Calculated properties

According to r2SCAN, CaMg2Al2N4 (#8) has a Ca-projected mean phonon frequency of 197 1/cm, a Mg-projected mean phonon frequency of 354 1/cm, an Al-projected mean phonon frequency of 424 1/cm and a N-projected mean phonon frequency of 526 1/cm. According to r2SCAN+U+rVV10, RbCrCl3 (#15) has a Rb-projected mean phonon frequency of 61 1/cm, a Cr-projected mean phonon frequency of 183 1/cm and a Cl-projected mean phonon frequency of 161 1/cm. According to r2SCAN+rVV10, SrCl2·6H2O (P321) has a Sr-projected mean phonon frequency of 132 1/cm, an O-projected mean phonon frequency of 370 1/cm, a H-projected mean phonon frequency of 1643 1/cm and a Cl-projected mean phonon frequency of 128 1/cm. At the r2SCAN level, AgScP2O7 (#5) shows an Ag-projected mean phonon frequency of 85 1/cm, a Sc-projected mean phonon frequency of 276 1/cm, a P-projected mean phonon frequency of 637 1/cm and an O-projected mean phonon frequency of 511 1/cm.